Relaxed structures from a DFT study of CH3 adsorbed on Ru(10-15) precovered with 1.2 dmpd per nm²

They can include metastable forms and reference structures, such as a clean host or a free molecule. Learned potentials proposed many of the starting structures, and made any amorphous part.

A slab (C15H25Ru100), relaxed in rev-vdW-DF2 with the first 50 atoms held:
140
Lattice="14.2115 0 0 -6.4626 11.9131 0 0 0 25" pbc="T T F"
Ru 7.378 0.919 6
Ru 6.086 3.301 6
Ru 4.793 5.684 6
Ru 3.501 8.067 6
Ru 2.208 10.449 6
Ru 0.273 0.148 6.134
Ru -1.02 2.53 6.134
Ru -2.312 4.913 6.134
Ru -3.605 7.296 6.134
Ru -4.897 9.678 6.134
Ru 4.793 1.058 6.803
Ru 3.501 3.441 6.803
Ru 2.208 5.824 6.803
Ru 0.916 8.206 6.803
Ru -0.377 10.589 6.803
Ru 11.899 0.287 6.937
Ru 10.607 2.67 6.937
Ru 9.314 5.053 6.937
Ru 8.022 7.435 6.937
Ru 6.729 9.818 6.937
Ru 2.208 1.198 7.607
Ru 0.916 3.581 7.607
Ru -0.377 5.963 7.607
Ru -1.669 8.346 7.607
Ru -2.962 10.729 7.607
Ru 9.314 0.427 7.741
Ru 8.022 2.81 7.741
Ru 6.729 5.192 7.741
Ru 5.437 7.575 7.741
Ru 4.144 9.957 7.741
Ru -0.377 1.338 8.411
Ru -1.669 3.72 8.411
Ru -2.962 6.103 8.411
Ru -4.254 8.485 8.411
Ru -5.547 10.868 8.411
Ru 6.729 0.567 8.544
Ru 5.437 2.949 8.544
Ru 4.144 5.332 8.544
Ru 2.852 7.714 8.544
Ru 1.559 10.097 8.544
Ru 11.25 1.477 9.214
Ru 9.957 3.86 9.214
Ru 8.665 6.242 9.214
Ru 7.372 8.625 9.214
Ru 6.08 11.008 9.214
Ru 4.144 0.706 9.348
Ru 2.852 3.089 9.348
Ru 1.559 5.471 9.348
Ru 0.267 7.854 9.348
Ru -1.026 10.237 9.348
Ru 8.674 1.618 10.021
Ru 7.382 4.007 10.02
Ru 6.084 6.388 10.021
Ru 4.791 8.768 10.013
Ru 3.502 11.153 10.016
Ru 1.566 0.845 10.117
Ru 0.27 3.23 10.118
Ru -1.02 5.614 10.121
Ru -2.309 7.995 10.121
Ru -3.61 10.378 10.117
Ru 6.079 1.762 10.772
Ru 4.789 4.138 10.772
Ru 3.491 6.523 10.795
Ru 2.201 8.904 10.794
Ru 0.91 11.285 10.796
Ru 13.178 0.983 10.941
Ru 9.3 8.129 10.941
Ru 8.006 10.511 10.935
Ru 11.882 3.367 10.956
Ru 10.597 5.739 10.957
Ru 3.48 1.892 11.632
Ru 2.171 4.268 11.62
Ru -1.7 11.408 11.62
Ru 10.583 1.116 11.725
Ru 9.29 3.5 11.732
Ru 7.995 5.878 11.723
Ru 0.897 6.651 11.655
Ru 6.694 8.263 11.718
Ru -0.401 9.04 11.656
Ru 5.409 10.639 11.716
Ru 0.899 2.038 12.318
Ru -0.424 4.398 12.349
Ru -2.977 9.171 12.323
Ru -4.249 11.572 12.319
Ru -1.716 6.782 12.351
Ru 7.991 1.24 12.46
Ru 6.708 3.641 12.451
Ru 5.391 6.017 12.465
Ru 4.087 8.379 12.481
Ru 2.789 10.77 12.479
Ru 12.595 2.179 13.114
Ru 11.343 4.617 13.138
Ru 9.982 6.982 13.113
Ru 8.733 9.342 13.145
Ru 7.424 11.762 13.143
Ru 1.604 8.582 13.229
Ru 5.468 1.41 13.296
Ru 4.165 3.813 13.298
Ru 2.881 6.2 13.256
Ru 0.312 10.941 13.264
C 12.859 0.524 14.979
C 8.731 8.142 15.002
C 10.6 4.267 15.065
H 7.726 7.72 15.113
H 5.496 11.824 15.093
C 5.803 0.31 15.165
H 7.698 3.126 15.21
H 10.388 3.196 15.21
C 3.357 4.569 15.18
H 6.829 9.895 15.157
C 7.794 10.417 15.152
H 1.991 0.725 15.326
H 12.715 1.571 15.328
C 4.81 2.571 15.316
H 6.732 4.825 15.299
H 9.676 4.836 15.263
C 8.952 9.549 15.279
H -3.535 10.877 15.341
C 7.698 11.862 15.274
C 6.003 1.74 15.355
H 2.475 3.951 15.379
C 4.688 4.021 15.38
H 9.532 7.459 15.357
H -1.619 11.773 15.441
H 8.124 1.44 15.508
H 3.869 2.03 15.471
H 3.22 5.624 15.498
H 0.206 11.586 15.458
H 0.728 1.896 15.724
C 7.381 2.22 15.741
H 5.466 6.002 15.661
H -3.182 9.18 15.686
C 1.028 0.844 15.839
H 11.393 4.594 15.76
C 5.783 4.961 15.832
C -3.924 9.979 15.836
H 7.429 2.425 16.826
H 1.18 0.64 16.914
H 5.974 4.833 16.913
H -4.002 10.184 16.919

A slab (C15H25Ru100), relaxed in rev-vdW-DF2 with the first 50 atoms held:
140
Lattice="14.2115 0 0 -6.4626 11.9131 0 0 0 25" pbc="T T F"
Ru 7.378 0.919 6
Ru 6.086 3.301 6
Ru 4.793 5.684 6
Ru 3.501 8.067 6
Ru 2.208 10.449 6
Ru 0.273 0.148 6.134
Ru -1.02 2.53 6.134
Ru -2.312 4.913 6.134
Ru -3.605 7.296 6.134
Ru -4.897 9.678 6.134
Ru 4.793 1.058 6.803
Ru 3.501 3.441 6.803
Ru 2.208 5.824 6.803
Ru 0.916 8.206 6.803
Ru -0.377 10.589 6.803
Ru 11.899 0.287 6.937
Ru 10.607 2.67 6.937
Ru 9.314 5.053 6.937
Ru 8.022 7.435 6.937
Ru 6.729 9.818 6.937
Ru 2.208 1.198 7.607
Ru 0.916 3.581 7.607
Ru -0.377 5.963 7.607
Ru -1.669 8.346 7.607
Ru -2.962 10.729 7.607
Ru 9.314 0.427 7.741
Ru 8.022 2.81 7.741
Ru 6.729 5.192 7.741
Ru 5.437 7.575 7.741
Ru 4.144 9.957 7.741
Ru -0.377 1.338 8.411
Ru -1.669 3.72 8.411
Ru -2.962 6.103 8.411
Ru -4.254 8.485 8.411
Ru -5.547 10.868 8.411
Ru 6.729 0.567 8.544
Ru 5.437 2.949 8.544
Ru 4.144 5.332 8.544
Ru 2.852 7.714 8.544
Ru 1.559 10.097 8.544
Ru 11.25 1.477 9.214
Ru 9.957 3.86 9.214
Ru 8.665 6.242 9.214
Ru 7.372 8.625 9.214
Ru 6.08 11.008 9.214
Ru 4.144 0.706 9.348
Ru 2.852 3.089 9.348
Ru 1.559 5.471 9.348
Ru 0.267 7.854 9.348
Ru -1.026 10.237 9.348
Ru 8.666 1.622 10.02
Ru 7.376 4.006 10.013
Ru 6.083 6.389 10.013
Ru 4.799 8.767 10.024
Ru 3.505 11.153 10.02
Ru 1.567 0.859 10.112
Ru 0.277 3.233 10.119
Ru -1.029 5.618 10.121
Ru -2.319 7.997 10.127
Ru -3.606 10.373 10.121
Ru 6.074 1.756 10.797
Ru 4.789 4.144 10.793
Ru 3.494 6.522 10.796
Ru 2.196 8.91 10.774
Ru 0.913 11.285 10.769
Ru 13.177 0.984 10.935
Ru 11.887 3.352 10.936
Ru 10.596 5.746 10.941
Ru 9.299 8.111 10.954
Ru 8.009 10.515 10.951
Ru 0.88 6.643 11.623
Ru -0.403 9.036 11.634
Ru -1.705 11.421 11.615
Ru 10.578 1.113 11.721
Ru 3.486 1.893 11.655
Ru 9.276 3.495 11.71
Ru 2.183 4.273 11.656
Ru 7.999 5.88 11.715
Ru 6.715 8.263 11.731
Ru 5.402 10.647 11.732
Ru 0.872 2.017 12.34
Ru -0.397 4.412 12.323
Ru -1.682 6.795 12.328
Ru -3.021 9.198 12.343
Ru -4.266 11.577 12.313
Ru 7.976 1.253 12.465
Ru 6.672 3.61 12.479
Ru 5.375 6.009 12.478
Ru 4.107 8.391 12.464
Ru 2.832 10.786 12.452
Ru 12.612 2.212 13.119
Ru 11.286 4.555 13.14
Ru 8.696 9.461 13.143
Ru 7.424 11.734 13.108
Ru 4.191 3.82 13.229
Ru 10.003 6.987 13.172
Ru 5.467 1.439 13.262
Ru 2.894 6.175 13.262
Ru 1.586 8.557 13.296
Ru 0.282 10.958 13.291
C 11.54 3.17 14.94
C 7.77 10.326 14.905
H 9.338 4.422 15.035
H 7.274 11.359 15.046
H 10.63 2.574 15.083
C 10.148 5.16 15.091
H 7.577 5.875 15.193
C 1.862 7.443 15.163
C -3.747 7.678 15.227
H 6.986 9.622 15.226
C -0.527 11.734 15.168
H 9.315 0.021 15.294
H 12.46 2.665 15.319
C 11.466 4.593 15.263
C 9.651 6.508 15.28
H -2.665 7.636 15.345
C 0.9 9.716 15.312
H 3.808 10.223 15.276
H 0.887 7.005 15.403
C 2.081 8.868 15.368
H -1.418 11.129 15.373
C 0.797 11.167 15.373
H 5.814 0.878 15.489
H -1.361 6.263 15.516
H 2.708 6.787 15.467
H 7.795 7.609 15.517
H -0.05 9.187 15.453
H 8.069 1.225 15.634
H 4.191 8.526 15.574
H -4.19 8.614 15.574
H -5.62 10.366 15.638
C 8.207 6.612 15.716
C 8.367 0.181 15.821
H -0.665 4.659 15.784
C 3.459 9.321 15.793
C -1.571 5.267 15.926
H 8.134 6.415 16.802
H 8.549 0.064 16.905
H 3.48 9.515 16.881
H -1.752 5.375 17.011

A slab (C15H25Ru100), relaxed in rev-vdW-DF2 with the first 50 atoms held:
140
Lattice="14.2115 0 0 -6.4626 11.9131 0 0 0 25" pbc="T T F"
Ru 7.378 0.919 6
Ru 6.086 3.301 6
Ru 4.793 5.684 6
Ru 3.501 8.067 6
Ru 2.208 10.449 6
Ru 0.273 0.148 6.134
Ru -1.02 2.53 6.134
Ru -2.312 4.913 6.134
Ru -3.605 7.296 6.134
Ru -4.897 9.678 6.134
Ru 4.793 1.058 6.803
Ru 3.501 3.441 6.803
Ru 2.208 5.824 6.803
Ru 0.916 8.206 6.803
Ru -0.377 10.589 6.803
Ru 11.899 0.287 6.937
Ru 10.607 2.67 6.937
Ru 9.314 5.053 6.937
Ru 8.022 7.435 6.937
Ru 6.729 9.818 6.937
Ru 2.208 1.198 7.607
Ru 0.916 3.581 7.607
Ru -0.377 5.963 7.607
Ru -1.669 8.346 7.607
Ru -2.962 10.729 7.607
Ru 9.314 0.427 7.741
Ru 8.022 2.81 7.741
Ru 6.729 5.192 7.741
Ru 5.437 7.575 7.741
Ru 4.144 9.957 7.741
Ru -0.377 1.338 8.411
Ru -1.669 3.72 8.411
Ru -2.962 6.103 8.411
Ru -4.254 8.485 8.411
Ru -5.547 10.868 8.411
Ru 6.729 0.567 8.544
Ru 5.437 2.949 8.544
Ru 4.144 5.332 8.544
Ru 2.852 7.714 8.544
Ru 1.559 10.097 8.544
Ru 11.25 1.477 9.214
Ru 9.957 3.86 9.214
Ru 8.665 6.242 9.214
Ru 7.372 8.625 9.214
Ru 6.08 11.008 9.214
Ru 4.144 0.706 9.348
Ru 2.852 3.089 9.348
Ru 1.559 5.471 9.348
Ru 0.267 7.854 9.348
Ru -1.026 10.237 9.348
Ru 8.672 1.617 10.02
Ru 7.385 4.008 10.027
Ru 6.082 6.387 10.02
Ru 4.792 8.771 10.015
Ru 3.501 11.149 10.015
Ru 1.566 0.847 10.115
Ru 0.264 3.231 10.117
Ru -1.016 5.607 10.12
Ru -2.315 8 10.12
Ru -3.606 10.37 10.116
Ru 6.077 1.761 10.772
Ru 4.79 4.137 10.771
Ru 3.495 6.522 10.793
Ru 2.2 8.905 10.797
Ru 0.909 11.289 10.792
Ru 10.598 5.757 10.944
Ru 9.284 8.141 10.926
Ru 13.183 0.986 10.954
Ru 11.892 3.353 10.951
Ru 8.016 10.513 10.952
Ru 3.483 1.89 11.626
Ru 2.166 4.271 11.619
Ru -1.699 11.402 11.617
Ru 10.589 1.115 11.722
Ru 9.288 3.493 11.732
Ru 8.002 5.886 11.733
Ru 0.895 6.647 11.655
Ru 6.716 8.267 11.72
Ru -0.406 9.038 11.658
Ru 5.431 10.655 11.711
Ru 0.898 2.034 12.323
Ru -1.679 6.799 12.325
Ru -4.265 11.556 12.322
Ru -0.427 4.396 12.351
Ru -3.022 9.145 12.351
Ru 7.987 1.246 12.463
Ru 6.708 3.638 12.457
Ru 5.396 6.018 12.463
Ru 4.082 8.379 12.479
Ru 2.786 10.769 12.479
Ru 11.257 4.61 13.113
Ru 10.044 6.906 13.135
Ru 8.709 9.35 13.15
Ru 7.473 11.758 13.14
Ru 12.597 2.2 13.152
Ru 1.607 8.581 13.232
Ru 5.463 1.406 13.291
Ru 4.158 3.812 13.291
Ru 2.88 6.204 13.257
Ru 0.309 10.943 13.257
H 11.038 0.903 14.936
C 10.298 5.778 14.94
H 6.767 8.738 14.924
H 5.861 10.879 15.027
C 11.908 1.556 15.079
H 10.901 4.817 15.094
C 7.791 9.104 15.07
C 6.826 11.398 15.125
C 5.691 0.292 15.165
C 3.333 4.601 15.161
C 13.195 0.928 15.272
C 4.743 2.573 15.309
H 7.658 3.048 15.296
H 6.713 4.772 15.31
H 9.286 5.536 15.302
C 7.978 10.522 15.27
C 5.916 1.714 15.374
H 3.787 2.05 15.434
H 2.437 4.003 15.362
C 4.651 4.024 15.377
H -1.758 11.773 15.372
H 3.219 5.659 15.481
H 0.059 11.54 15.483
H 8.018 1.353 15.628
H 1.039 1.661 15.552
H 5.478 5.988 15.64
H -3.412 6.493 15.612
H -4.485 11.826 15.552
H 11.699 2.448 15.681
H 8.428 8.429 15.655
C 7.29 2.157 15.821
C 5.763 4.942 15.831
H -0.237 2.831 15.911
H -4.218 10.118 15.917
C 0.034 1.768 15.977
C -4.954 10.932 15.978
H 7.292 2.369 16.905
H 5.937 4.826 16.916
H 0.082 1.488 17.044
H -5.165 11.13 17.044

A slab (C15H25Ru100), relaxed in rev-vdW-DF2 with the first 50 atoms held:
140
Lattice="14.2115 0 0 -6.4626 11.9131 0 0 0 25" pbc="T T F"
Ru 7.378 0.919 6
Ru 6.086 3.301 6
Ru 4.793 5.684 6
Ru 3.501 8.067 6
Ru 2.208 10.449 6
Ru 0.273 0.148 6.134
Ru -1.02 2.53 6.134
Ru -2.312 4.913 6.134
Ru -3.605 7.296 6.134
Ru -4.897 9.678 6.134
Ru 4.793 1.058 6.803
Ru 3.501 3.441 6.803
Ru 2.208 5.824 6.803
Ru 0.916 8.206 6.803
Ru -0.377 10.589 6.803
Ru 11.899 0.287 6.937
Ru 10.607 2.67 6.937
Ru 9.314 5.053 6.937
Ru 8.022 7.435 6.937
Ru 6.729 9.818 6.937
Ru 2.208 1.198 7.607
Ru 0.916 3.581 7.607
Ru -0.377 5.963 7.607
Ru -1.669 8.346 7.607
Ru -2.962 10.729 7.607
Ru 9.314 0.427 7.741
Ru 8.022 2.81 7.741
Ru 6.729 5.192 7.741
Ru 5.437 7.575 7.741
Ru 4.144 9.957 7.741
Ru -0.377 1.338 8.411
Ru -1.669 3.72 8.411
Ru -2.962 6.103 8.411
Ru -4.254 8.485 8.411
Ru -5.547 10.868 8.411
Ru 6.729 0.567 8.544
Ru 5.437 2.949 8.544
Ru 4.144 5.332 8.544
Ru 2.852 7.714 8.544
Ru 1.559 10.097 8.544
Ru 11.25 1.477 9.214
Ru 9.957 3.86 9.214
Ru 8.665 6.242 9.214
Ru 7.372 8.625 9.214
Ru 6.08 11.008 9.214
Ru 4.144 0.706 9.348
Ru 2.852 3.089 9.348
Ru 1.559 5.471 9.348
Ru 0.267 7.854 9.348
Ru -1.026 10.237 9.348
Ru 8.676 1.622 10.022
Ru 7.372 4.005 10.018
Ru 6.086 6.389 10.017
Ru 4.796 8.769 10.017
Ru 3.502 11.149 10.02
Ru 1.561 0.843 10.118
Ru 0.276 3.232 10.121
Ru -1.019 5.614 10.119
Ru -2.314 7.993 10.116
Ru -3.604 10.379 10.119
Ru 6.082 1.755 10.77
Ru 4.785 4.138 10.795
Ru 3.496 6.522 10.794
Ru 2.202 8.905 10.793
Ru 0.907 11.294 10.773
Ru 11.889 3.363 10.943
Ru 10.588 5.746 10.934
Ru 9.3 8.133 10.941
Ru 13.181 0.97 10.959
Ru 8.005 10.516 10.96
Ru 3.465 1.886 11.617
Ru -0.407 9.027 11.619
Ru -1.69 11.421 11.634
Ru 10.578 1.115 11.722
Ru 9.277 3.496 11.716
Ru 2.188 4.268 11.656
Ru 7.99 5.873 11.719
Ru 0.892 6.659 11.656
Ru 6.709 8.265 11.724
Ru 5.416 10.648 11.733
Ru 0.868 2.019 12.347
Ru -0.388 4.407 12.323
Ru -1.669 6.803 12.319
Ru -2.977 9.186 12.319
Ru -4.295 11.546 12.346
Ru 8.001 1.256 12.454
Ru 6.687 3.637 12.466
Ru 5.377 5.993 12.48
Ru 4.081 8.386 12.476
Ru 2.818 10.775 12.46
Ru 12.571 2.219 13.115
Ru 11.323 4.579 13.147
Ru 10.008 6.996 13.142
Ru 8.718 9.326 13.117
Ru 7.465 11.768 13.137
Ru 2.897 6.201 13.232
Ru 5.453 1.432 13.29
Ru 4.168 3.821 13.257
Ru 1.604 8.559 13.263
Ru 0.298 10.944 13.297
C 11.385 3.401 15.017
C 8.988 7.66 14.981
C 6.641 11.405 15.026
H 8.094 7.038 15.101
H 6.354 10.346 15.123
H 12.211 0.111 15.22
H 8.964 0.746 15.232
C 4.609 2.187 15.162
H 10.39 2.972 15.17
H 9.465 5.121 15.185
C 10.419 5.661 15.158
C 0.606 9.847 15.172
C 6.068 0.191 15.311
H 3.725 1.565 15.342
H 7.979 2.442 15.329
C 11.596 4.816 15.271
H -0.869 6.142 15.279
C 10.299 7.105 15.271
H 8.831 8.708 15.325
C 5.938 1.639 15.381
H 12.203 2.735 15.363
H -1.868 7.858 15.357
H -0.362 9.405 15.426
C 0.802 11.277 15.364
H -1.336 11.556 15.443
H 4.466 3.239 15.489
H 1.464 9.208 15.475
H 2.921 10.977 15.56
H 6.711 3.621 15.673
H -0.537 4.456 15.674
H -3.128 9.064 15.662
C -1.272 5.264 15.801
C -2.845 8.013 15.831
H 7.433 11.656 15.752
C 2.175 11.76 15.771
C 7.024 2.581 15.851
H 8.664 0.063 16.854
H 7.2 2.453 16.934
H -1.342 5.503 16.877
H -2.732 7.853 16.918
